{"compound": "Mo2ReS6", "space_group": "#8", "system": "-4.5% biaxial strain in the (001) plane", "method": "PBE+D3(BJ)", "density of states N(E) averaged over approximately EF ± 0.2 eV [states/eV per atom]": 0.311, "E(ε) − E(0) [meV per atom]": 47.60, "mean in-plane stress (negative in compression) [GPa]": -12.04}
{"compound": "Mo3Ir", "space_group": "#25", "method": "DFT-LDA", "density of states N(E) averaged over approximately EF ± 0.2 eV [states/eV per atom]": 1.073}
{"compound": "Fe4N", "space_group": "#221", "method": "LAK", "density of states N(E) averaged over approximately EF ± 0.2 eV [states/eV per atom]": 0.485, "spin polarization around the Fermi energy [%]": -69.23, "largest local magnetic moment (spin contribution) [μB]": 3.019, "measured": "ordered moment = 2.01 μB (E2_1 cubic, for Fe, 3c site)"}
{"compound": "W2CuAl5", "space_group": "#123", "system": "-1.6% biaxial strain in the (110) plane", "method": "DFT (PBE)", "remark": "doubtful", "density of states N(E) averaged over approximately EF ± 0.2 eV [states/eV per atom]": 0.118, "mean in-plane stress (negative in compression) [GPa]": -6.716}